Task: estimate the HSE06 result for tetragonal CdZnOS (space group P4/nmm).
Answer: formation energy per atom -0.85 eV atom⁻¹

Task: estimate the PBEsol result for triclinic BeZnPb2Sb3P (space group P1).
Answer: formation energy per atom 0.11 eV atom⁻¹

Task: estimate the vdW-DF3-opt1 result for tetragonal Mg3Sc2Os (space group P4/mmm).
Answer: formation energy per atom -0.25 eV atom⁻¹

Task: estimate the PBEsol result for orthorhombic Zn5SSe3Te (space group Imm2).
Answer: formation energy per atom -0.62 eV atom⁻¹

Q: What does vdW-DF3-opt1 give for tetragonal ScPt2Ag (space group I4/mmm)?
A: The formation energy per atom is -0.83 eV atom⁻¹.

Q: What does PBEsol give for tetragonal K2PF5 (space group I4mm)?
A: The formation energy per atom is -2.55 eV atom⁻¹.

Q: What does HSE06 give for cubic MnRu2As (space group Fm-3m)?
A: The formation energy per atom is -0.33 eV atom⁻¹.

Q: What does HSE06 give for Cd2Zn2SeTe3 (space group R3m)?
A: The formation energy per atom is -0.61 eV atom⁻¹.

Q: What does LDA+SOC give for B2 LuZn (space group Pm-3m)?
A: The formation energy per atom is -0.33 eV atom⁻¹.

Task: estimate the PBEsol result for Cu5AuAs2 (space group I4/mmm).
Answer: formation energy per atom 0.57 eV atom⁻¹

Task: estimate the PBEsol result for tetragonal Rh2AgGa3 (space group P4/mmm).
Answer: formation energy per atom -0.44 eV atom⁻¹

Task: estimate the PET-OMat-S (machine-learned potential) result for rhombohedral NaTlS2 (space group R-3m).
Answer: formation energy per atom -0.52 eV atom⁻¹